Simulation summary

revPBE predicts that Si3C2Ge [Imm2] (+1.6% uniaxial strain along [100], other dimensions held) has a density of states N(E) averaged over approximately EF ± 0.2 eV of 0.128 states/eV per atom.
PBEsol predicts that ordered Zr0.4Hf0.6 [R-3m, rhombohedral] has a density of states N(E) averaged over approximately EF ± 0.2 eV of 1.710 states/eV per atom.
PBE predicts that VP2 [C2/m, monoclinic] (remark: doubtful) has a density of states N(E) averaged over approximately EF ± 0.2 eV of 0.156 states/eV per atom.
PBE gives MgSiN2 [P-6m2, hexagonal] (keeping the MgGeN2 lattice) (remark: doubtful) a density of states N(E) averaged over approximately EF ± 0.2 eV of 0.035 states/eV per atom.
LDA (VWN) gives NbW2Al [Fm-3m] a density of states N(E) averaged over approximately EF ± 0.2 eV of 0.918 states/eV per atom and a ⟨vF⟩ of 4.412 10⁵ m/s.
PBEsol gives FePdCo2 [P21/m, monoclinic] ((001) in-plane biaxial strain of -2.25%, no out-of-plane cell relaxation) a density of states N(E) averaged over approximately EF ± 0.2 eV of 1.046 states/eV per atom, a spin polarisation in the vicinity of the Fermi level of -63.92 %, a max. atomic spin moment ms of 2.498 μ_B and an average in-plane normal stress (+ tensile, − compressive) of -11.40 GPa.
PBEsol gives AlNb2 [P63/mmc] a density of states N(E) averaged over approximately EF ± 0.2 eV of 0.745 states/eV per atom.
PW91 predicts that hexagonal FeGe [P6/mmm] has a density of states N(E) averaged over approximately EF ± 0.2 eV of 0.779 states/eV per atom, a spin polarisation in the vicinity of the Fermi level of -49.93 % and a max. atomic spin moment ms of 1.404 μ_B. As measured, it has an ordered moment of 1.7 μB (hexagonal, for Fe, neutron diffraction).
PBE predicts that L12 FePt3 (remark: not the ground state) has a density of states N(E) averaged over approximately EF ± 0.2 eV of 1.075 states/eV per atom, a ⟨vF⟩ of 3.189 10⁵ m/s, a spin polarisation in the vicinity of the Fermi level of -34.51 % and a max. atomic spin moment ms of 3.224 μ_B. As measured, it has an ordered moment of 3.3 μB (for Fe).
WC predicts that bcc Na (under 2 GPa) has a density of states N(E) averaged over approximately EF ± 0.2 eV of 0.420 states/eV per atom, a ⟨vF⟩ of 11.06 10⁵ m/s, an isotropically averaged Drude plasma energy of 6.483 eV and an orientation-averaged ρλ product of 12.53 10⁻¹⁶ Ω m². As measured, Na (Im-3m) at ambient pressure has a plasma energy of 5.91 eV (from optical plasma edge, core polarisation neglected).
PBEsol predicts that Ni [Fm-3m] has a density of states N(E) averaged over approximately EF ± 0.2 eV of 1.627 states/eV per atom, a ⟨vF⟩ of 2.962 10⁵ m/s, a spin polarisation in the vicinity of the Fermi level of -79.63 %, an arithmetic mean of the Voigt and Reuss shear moduli of 109.8 GPa, a VRH-averaged elastic modulus E of 283.3 GPa and a stiffness matrix element C44 of 151.1 GPa. As measured, it has a shear modulus of 75 GPa (fcc), a Young's modulus of 214 GPa (cold drawn) and a C44 of 124.7 GPa (fcc).
LAK gives rock-salt NbC (under 4.5 GPa) a density of states N(E) averaged over approximately EF ± 0.2 eV of 0.352 states/eV per atom, a ⟨vF⟩ of 8.495 10⁵ m/s, an isotropically averaged Drude plasma energy of 7.699 eV and an orientation-averaged ρλ product of 7.162 10⁻¹⁶ Ω m².